Formula, Space group, Method, Remark, Hole mass (harmonic mean over directions) [m_e]
Cs2Pb2H3Br3, Pmm2, GGA-PBEsol, doubtful, 0.258